SevenNet-l3i5 (machine-learned potential) run on Mg₂HfPt₃ (P-3m1) finished: wavenumber of the lowest-lying optical phonon at the Brillouin zone centre (negative if imaginary) = 12.43 cm^-1
HSE run on YCuP (I4₁md) finished: average DOS within approximately ±0.4 eV of the Fermi level = 0.326 states/eV per atom
r²SCAN+D3(BJ) run on HfVO₄ (C2/m) finished: largest atomic spin magnetic moment = 0.796 μB
r²SCAN+rVV10 run on Ca2HfPbO6 (P21/c), (010) surface, 8.7 Å film finished: ionisation energy = 6.5 eV
HISS run on LaZrGe (I4/mmm), neutral Ge vacancy, 30-atom cell finished: average DOS within approximately ±0.4 eV of the Fermi level = 1.054 states/eV per atom
r²SCAN run on Hf₄ZnAlN₂(11-20) surface (P-6m2), 6.4 Å film finished: average DOS within approximately ±0.2 eV of the Fermi level = 0.534 states/eV per atom
r²SCAN run on TaW₂CrN₄ (P1), neutral W vacancy (site 2 of 2), 32-atom cell, from the pure elements (remark: doubtful: it includes the strain energy of another functional's geometry) finished: ΔE_f = -1.2 eV
r²SCAN run on CeAu₄Zn₂ (I4/mmm) finished: average DOS within approximately ±0.4 eV of the Fermi level = 0.531 states/eV per atom, degree of spin polarisation around E_F = 29.02 %, largest atomic spin magnetic moment = 0.924 μB